DFT results

crystal	case	theory	remark	perpendicular strain ε<sub>⊥</sub> at the centre of the film, measured from bulk with the same in-plane lattice [%]
zero-bias junction of w-Zn<sub>0.67</sub>Mg<sub>0.33</sub>O(0001) with Al-terminated RhAl(001) on both sides	8 cation layers, chemically ordered alloy with zigzag chains of the minority cation, CsCl-structured RhAl strained to fit the film, single ferroelectric domain	r²SCAN+rVV10	not checked against measurements; the electrode is strained by up to 5.8%; an interface reacted	0.4